Calculated properties

individual Au adatom on Ru(0001) at +1.5% (tensile) in-plane biaxial strain; RPBE (remark: not checked against measurements); adatom migration barrier for hopping in the most favorable direction 0.093 eV
monoclinic HfO2, Mg–W complex (Mg_Hf–W_Hf), q = -2, S = 1, approximate C1 symmetry; PBEsol on HSE06 geometries; summed spin population Σρ(Hf) 0.14 electrons; summed spin population Σρ(Mg) 0.00 electrons; summed spin population Σρ(O) 0.50 electrons; summed spin population Σρ(W) 1.35 electrons
AlCl-covered Al/Cu-terminated θ-CuAl2(101) surface, lateral cell area: 1.41 nm²; RPBE//rev-vdW-DF2 (remark: not checked against measurements); mean adsorption energy per adsorbate at 0.7 per nm² (negative values mean binding) -1.69 eV; mean adsorption energy per adsorbate at 4.3 per nm² (negative values mean binding) -1.66 eV; mean adsorption energy per adsorbate at 5.7 per nm² (negative values mean binding) -1.59 eV; mean adsorption energy per adsorbate at 7.1 per nm² (negative values mean binding) -1.55 eV; mean adsorption energy per adsorbate at 8.5 per nm² (negative values mean binding) -1.47 eV; mean adsorption energy per adsorbate at 9.9 per nm² (negative values mean binding) -1.36 eV
oxygen vacancy near the interface of germanium (001) with GeO2, 1.9 Å into the amorphous GeO2 from interface 1, total charge 0, reaction: Ge-Ge + H2O → Ge-OH + H-Ge; HSE06 + transition-state theory with a kT/h prefactor (remark: one path at one site in one model; may include a change elsewhere in the stack; more than one step, with one saddle converged; not checked against measurements); log10(k_f/s⁻¹) with zero-point energy correction at 125 °C -8.3; log10(k_f/s⁻¹) with zero-point energy correction at 400 °C 0.6
perovskite BaZrO3 with 1 Ga for Zr and 1 F for O in 8 formula units, lowest arrangement found, stress-free, space group P1, pseudocubic axes a ≤ b ≤ c; LDA (remark: not checked against measurements; its symmetry isn't settled); cell length a 4.106 Å; lattice parameter b 4.107 Å; unit-cell edge length c 4.162 Å; V_cell/Z 70.18 Å3; mean interoctahedral B–X–B bond angle 172.4 degrees
zinc-blende BN, O–vacancy complex (O_N–V_B), charge 0, spin 1, about C3v symmetry, nucleus: O with 3 B at 1.53 Å, part of the defect, 2.8 Å from the atom with the most spin; HSE06; p-projected spin magnetization within the atom's PAW sphere 0.001 electrons
Ti transport along the coincidence interface of Ir(111) with SiO2(0001) (α-quartz, O-terminated), surface cell ratio 13:4, misorientation 13.9°, ε1 = -0.4% and ε2 = -0.4% in SiO2; PBEsol (remark: the same calculation in r2SCAN missed its lab check; an idealized interface); activation energy for migration of the Ti–vacancy pair on Ir sites along [-101] 2.81 eV; activation energy for migration of the Ti–vacancy pair on Ir sites along [1-21] 2.81 eV; Ti interstitial(cy) migration barrier along [-101] 1.96 eV; Ti interstitial(cy) migration barrier along [1-21] 1.96 eV
polar orthorhombic (Pca21) HfO2 with S on 6.25% of the anion sites, stress-free, Hf32O60S4 cell; r2SCAN+rVV10 (remark: not checked against measurements); Hill average of the bulk modulus, K_H 212 GPa; G_VRH 97 GPa
Ga(CH3)F2···HF precursor complex on the gas-phase protolysis pathway to GaF3 + CH4, multiplicity: singlet; PBE0-D3(BJ)//ωB97X-D3(BJ) (remark: not checked against measurements); enthalpy relative to the separated reactants at 298 K -44.8 kJ/mol
V_O near the interfaces of a ZrO2/SiO2 bilayer on Si(001), 4.7 Å into the amorphous ZrO2 from interface 3, the second interface of SiO2 with ZrO2, at a site bonded to 3 Zr, Fermi level at the VBM of Si, against O2 molecules; HSE06 (remark: one site in one model; not checked against measurements); E^f (q = +1) 5.82 eV; E^f (q = 0) 6.34 eV
reaction Ti(N(CH3)2)2Cl2* → Ti(CH3NCH2)(N(CH3)2)Cl2* + H* on Si/Ti-terminated C54-TiSi2(131) (axes a < b < c); optB88-vdW//rev-vdW-DF2 (remark: the same calculation in rev-vdW-DF2 missed its lab check; the barrier may be too low, as DFT didn't follow the whole path; it probably has a faster way to split); activation energy from the adsorbed reactant 1.02 eV; saddle-point energy with respect to the gaseous reactant -2.31 eV
GaP, Te–H complex (Te_P–H_i), charge +1, spin 1/2, about Cs symmetry, nucleus: Ga with 4 P at 2.34 to 2.38 Å and 1 H at 2.56 Å, 3.92 Å from the atom with the most spin, mean of 2 alike; HSE06 (remark: this charge is never the stable one; the isotropic part lacks core polarization); gallium-69 hyperfine parameter along the principal axis of weakest coupling 228 MHz; middle principal value of A(⁶⁹Ga) by magnitude 228 MHz; ⁶⁹Ga principal hyperfine coupling constant (largest in magnitude) 255 MHz
β-Si3N4(0001) (NH2: 6.0/nm², NH: 6.0/nm²), reaction N-SiHCl2* + N → N-SiCl2* + NH (hydrogen abstraction by a radical; following N-H* + SiHCl3 → N-SiHCl2* + HCl; the grafted Si is bonded to one NH of the surface), lateral cell size 1.50 nm²; RPBE//r2SCAN+rVV10 (remark: not checked against measurements; no other adsorption site was searched); reactant adsorption energy (negative if bound) 0.03 eV
GeTe (space group R3m), polar rhombohedral, pulled along [2-1-13], all other stress components relaxed to zero; r2SCAN; true axial stress σ_t under 1% tensile strain 0.27 GPa; true axial stress σ_t under 2.5% tensile strain 0.61 GPa; true axial stress σ_t under 5% tensile strain 0.98 GPa; true axial stress σ_t under 7.5% tensile strain 1.22 GPa; true axial stress σ_t under 8.8% tensile strain 1.28 GPa; true axial stress σ_t under 9.4% tensile strain 1.30 GPa
bare (010) surface of NiSi (space group Pnma, b < a and b < c), surface Si atom (bonded to 4 Ni and Si, and to N of the adsorbate; 0.1 Å above the adsorbate-free surface's top heavy atom; one of 2 alike) beside intact adsorbed Zr(NMe2)4, surface coverage 0.44 nm⁻²; r2SCAN ΔSCF on r2SCAN+rVV10 geometries (remark: its lab check passed, but had no case like this; the thin slab distorts; the surface is metastable, as it has a lower form; partly dissociated, with a bond stretched by over 18%); Si 2p3/2 binding energy (referenced to the Fermi level, calibrated to one measured line) 99.65 eV; Si 2p3/2 binding energy shift relative to the substrate peak 0.09 eV; initial-state contribution to the substrate-referenced silicon 2p3/2 binding-energy shift -0.02 eV; final-state relaxation term in BE(Si 2p3/2) − BE(substrate Si 2p3/2) 0.11 eV
β-Ga2O3 (space group C2/m), Cl–Fe complex (Cl_O–Fe_Ga), charge-state-specific ground-state geometry; DD-r2SCAN (remark: the supercell may bias an open shell's anisotropy; not checked against measurements); lowest diagonal component of the elastic dipole tensor in its principal axes, for charge state +1 and a Fermi level at the valence band edge (positive if it swells the crystal) 11.5 eV; second-largest principal value of the elastic dipole tensor P_ij at q = +1 with the Fermi level at the valence band edge (positive sign for expansion) 13.4 eV; elastic dipole tensor, max. principal value (q = +1, E_F at VBM, > 0 for expansion) 18.5 eV
Nb_Ga-doped α-Ga2O3 (R-3c) at 6.25% Ga-site occupancy (2.6×10^21 cm^-3), periodically repeated neutral dopants, lattice constants fixed at the undoped r2SCAN values, no SOC; TASK on r2SCAN geometries (remark: not checked against measurements); folding-corrected conduction band slope dE/dk relative to the undoped band's, at the energy one electron per dopant would fill up to 0.86; spectral weight of the unfolded conduction band at the level corresponding to one electron per dopant 77 %; projection of the conduction band onto Nb atoms at the Fermi energy for one electron per dopant atom 12 %; conduction-band character from the original atom on the dopant site before substitution, at the one-electron-per-dopant Fermi level 3.3 %
hydroxylated α-cristobalite SiO2(101) (single silanols, 4.9 OH/nm²), reaction O-SnBr3* + NH3 → O-SnBr2(NH2)* + HBr (co-reactant's ligand exchange; following O-H* + SnBr4 → O-SnBr3* + HBr; the grafted Sn is bonded to one O of the surface), lateral cell size 1.63 nm²; transition-state theory on HSE06-D3(BJ)//r2SCAN+rVV10 (remark: r2SCAN+rVV10 missed its lab check on barriers; the products lie above the transition state); log10 of the gas-surface reaction rate per available site (s⁻¹) at a reactant partial pressure of 1 Torr and 300 °C -0.5; log10 of the gas-surface reaction rate per available site (s⁻¹) at a reactant partial pressure of 1 Torr and 400 °C -0.3; log10 k for the surface reaction of the adsorbed reactant (k in s⁻¹, 100 °C) -4.7; log10 k for the surface reaction of the adsorbed reactant (k in s⁻¹, 200 °C) -1.1; log10 k for the surface reaction of the adsorbed reactant (k in s⁻¹, 300 °C) 1.3; log10 k for the surface reaction of the adsorbed reactant (k in s⁻¹, 400 °C) 2.9
indium gallium oxide (amorphous, 1 In per 2 Ga), O atom (bonded to 1 In and 2 Ga; 2.59 Å from the defect) at interstitial H (charge -1; as H on metal; nearest metals Ga at 1.7 Å, In at 1.9 Å, In at 2.4 Å, Ga at 2.9 Å and Ga at 3.4 Å); LAK on r2SCAN geometries (remark: such values missed their lab check; a learned potential made the glass; usually not the lowest form at this charge); nuclear quadrupole coupling constant C_Q of ¹⁷O 4.98 MHz
a-InGaZnO (In:Ga:Zn = 4:1:1), O atom (bonded to 3 In and 1 Ga; 2.87 Å from the defect) at an O vacancy holding one H (charge +1; as H on metal; the missing O was bonded to 2 In, 1 Ga and 1 Zn; nearest metals Ga at 1.9 Å, In at 2.3 Å, Zn at 2.5 Å, In at 2.7 Å and In at 3.9 Å); LAK on r2SCAN geometries (remark: such values missed their lab check; a learned potential made the glass); nuclear quadrupole coupling constant C_Q of ¹⁷O -5.37 MHz
ordered GeSe0.75S0.25 (space group P-1), substitutional Au on the Ge site (Au_Ge), ordered alloy, 2i site coordinated by 1 S and 2 Se, mean distance 2.53 Å; DD-RSH-CAM (remark: this charge state isn't settled); shortest Au–S bond length, q = +1 2.38 Å; off-center displacement of Au (charge state +1) 0.83 Å
surface reaction SiH3Cl* → SiH3* + Cl* over Si-terminated CoSi2(111) with a preadsorbed ethylcyclopentadienyl density of 3.4 per nm², lateral cell area: 1.49 nm²; r2SCAN+rVV10//rev-vdW-DF2 (remark: not checked against measurements; the layer rearranges into a lower form than its reference; the surface itself rearranges; the layer has a lower arrangement that the search missed); reaction energy E_rxn, non-interacting separate adsorbates -0.04 eV
cubic Dy2O3, platinum replacing dysprosium, substitutional on Wyckoff letter d (multiplicity 24), surrounded by 6 oxygen atoms averaging 2.28 Å away; HSE06 (remark: a charge may not be stable; the carriers may be the host's own; a further charge may be stable); q_max (stable charge states) 3 e
amorphous In-Ga-Zn oxide (In:Ga:Zn = 2:1:3), Ga atom (bonded to 4 O at 1.82 to 1.89 Å), defect-free, quenched sample 6; r2SCAN with semicore states (remark: such values missed their lab check; a learned potential made the glass); ⁷¹Ga quadrupolar coupling constant C_Q 15.7 MHz